Computed values

HSE06 run on tetragonal Cd4AsSe2I (I-42m, no. 121) finished: mean atomic volume = 31 A^3/atom